DFT results

Q: What does r2SCAN, averaged at 300 K, over all directions give for half-Heusler SnPtTi?
A: The ⟨m$_{h}$*⟩ is 1.23 m₀.

Task: estimate the r2SCAN result for orthorhombic strontium zirconium oxide (Sr$_{3}$Zr$_{2}$O$_{7}$) [#36].
Answer: bulk modulus K 138 GPa

Q: What does r2SCAN give for NiAs-type BiRh?
A: The E$_{form}$ is -0.18 eV per atom.

Task: estimate the r2SCAN result for rhombohedral Hf-Zr-Fe compound Hf$_{2}$ZrFe$_{9}$(10$\bar{1}$7) surface [#166].
Answer: surface energy σ 2.47 J m-2

Q: What does r2SCAN+U+rVV10 give for Na2Ni3O5 [P-1]?
A: The modulus of elasticity in shear is 82 GPa and the Young's modulus (Y) is 204 GPa.

Task: estimate the r2SCAN+U result for tetragonal CrGe$_{2}$O$_{6}$ [#136].
Answer: theoretical band gap E$_{g}$ 0.70 eV

Q: What does r2SCAN give for the (112) surface of Pd5TlAs [P4/mmm] (remark: on (112), with the saddle 0.72 eV below the gas)?
A: The activation barrier E$_{a}$ for dissociative adsorption of H$_{2}$S(g) calculated with the r2SCAN functional is 0.00 eV.

Task: estimate the r2SCAN result for the (101) surface of orthorhombic cobalt nickel silicide (CoNiSi) [#62].
Answer: work function φ 4.77 eV

Task: estimate the r2SCAN+rVV10 result for the (010) surface of TlGe3SbTe5 [Cm] (remark: perhaps lowered by a distortion).
Answer: surface energy σ 0.43 J m-2

Task: estimate the r2SCAN+U result for the (11$\bar{2}$0) surface of rhombohedral zinc cobalt iron oxide (ZnCoFe$_{4}$O$_{8}$) [#160] (on: anion).
Answer: energy of adsorption E$_{ad}$ of H bound to an anion -1.12 eV

Q: What does r2SCAN+rVV10 give for tetragonal rubidium dysprosium selenide (RbDySe$_{4}$) [#125] (remark: with most of the surface rearranged)?
A: The elongation of the Wulff shape is 1, the ECS flatness is 1.12, the area fraction of the dominant facet family in the Wulff shape is 31 %, the average surface energy γ$_{avg}$ of the Wulff particle is 0.52 J m-2, the energy of formation for a particle 5 nanometres in size is -1.258 eV per atom and the degree of sphericity of the equilibrium crystal habit is 0.94.

Task: estimate the HSE06 result for orthorhombic Sr$_{2}$GeO$_{4}$ (strontium orthogermanate) [#33].
Answer: theoretical direct band gap 5.47 eV and theoretical energy gap including spin-orbit interaction 5.47 eV

Q: What does r2SCAN+rVV10 give for monoclinic InBi$_{4}$Se$_{5}$S$_{2}$ [#12]?
A: The modulus of elasticity in shear is 17 GPa and the Young's modulus (Y) is 44 GPa.

Task: estimate the r2SCAN result for monoclinic BiScO$_{3}$ (bismuth scandium oxide) [#15].
Answer: E$_{form}$ -2.54 eV per atom

Task: estimate the HSE06 with spin-orbit coupling where it matters, at 300 K result for trigonal BaZnO$_{2}$ (barium zinc oxide) [#152] (carriers: holes).
Answer: density of states effective mass of holes calculated with the HSE06 hybrid functional 4.88 m₀

Task: estimate the r2SCAN+rVV10 result for the (221) surface of orthorhombic lanthanum lead antimonide (La$_{5}$Pb$_{2}$Sb) [#55].
Answer: surface energy σ 0.92 J m-2

Task: estimate the LDA result for Ta2CTe2 [P-3m1].
Answer: net magnetization 0.00 μB per atom

Q: What does a fit to the RPA's screening (on r2SCAN's bands) give for tetragonal ordered Mg$_{0.5}$Hg$_{0.5}$S [#115]?
A: The inverse screening length μ is 1.20 Å⁻¹.

Q: What does HSE06 give for monoclinic Sb$_{2}$OF$_{8}$ [#15]?
A: The theoretical direct band gap is 4.95 eV.

Task: estimate the the study of adsorption in HSE06+D4 (starting from r2SCAN+rVV10's structures) result for the (100) surface of NaPrTe2 [Fd-3m].
Answer: E$_{ads}$ of CO (HSE06+D4) -0.50 eV

Q: What does r2SCAN+rVV10 give for Zn2InGaO5 [P63/mmc]?
A: The density is 6.27 g/cm^3, the formation energy ΔE$_{cp}$ relative to the most competing phases is 17 meV atom⁻¹ and the cohesive energy E$_{c}$ is 4.46 eV per atom.

Task: estimate the r2SCAN result for a H$_\text{i}$ center in monoclinic gadolinium palladium germanide (Gd$_{2}$PdGe$_{2}$) [#12].
Answer: H binding energy (one added atom) 0.72 eV, ΔV on adding one H atom 0.3 Å^3 and change in total cell magnetisation on addition of one hydrogen atom 0.79 Bohr magnetons

Task: estimate the r2SCAN result for rhombohedral manganese chromium sulfide (Mn$_{3}$CrS$_{6}$) [#148].
Answer: density 3.72 g/cm^3, formation energy ΔE$_{cp}$ relative to the most competing phases 72 meV atom⁻¹, cohesive energy E$_{c}$ 3.98 eV per atom and DOS at E$_{F}$ 0.36 per eV per atom

Task: estimate the r2SCAN result for D023 Pd$_{3}$Mn.
Answer: average energy of a set of vacancies 1.40 eV

Task: estimate the optB86b-vdW result for rhombohedral calcium lead telluride (CaPbTe$_{2}$) [#166].
Answer: E$_{form}$ -1.03 eV per atom

Q: What does r2SCAN+rVV10 give for monoclinic TlSbP$_{2}$Se$_{6}$ [#4]?
A: The V/N is 27.0 A^3/atom.

Q: What does RPBE give for the (210) surface of ScRuP [Pnma]?
A: The non-dissociative N$_{2}$ adsorption energy with the RPBE functional is -0.48 eV.

Task: estimate the r2SCAN+rVV10 result for triclinic HgAg$_{2}$SiTe$_{3}$Se [#1].
Answer: density 6.36 g/cm^3, formation energy ΔE$_{cp}$ relative to the most competing phases 43 meV atom⁻¹ and cohesive energy E$_{c}$ 2.89 eV per atom

Q: What does r2SCAN give for hexagonal La-Pd compound La$_{7}$Pd$_{3}$(10$\bar{1}$1) surface [#186]?
A: The surface energy σ is 0.91 J m-2.

Task: estimate the HSE06 result for monoclinic indium digermanate (remark: or more).
Answer: HSE06 minimum direct CB1–CB2 splitting near the CBM 3 eV

Q: What does r2SCAN give for monoclinic silver magnesium indium selenide (AgMg$_{2}$InSe$_{4}$) [#8]?
A: The E$_{form}$ is -0.98 eV per atom.

Q: What does r2SCAN give for the (10$\bar{1}$1) surface of rhombohedral lanthanum gadolinium oxide (LaGdO$_{2}$) [#166]?
A: The work function φ is 2.58 eV.